Simulation summary

At the r2SCAN level, Ru3NiCo3 (R3m, rhombohedral) (remark: doubtful) shows a volume per atom of 12.3 Å3/atom.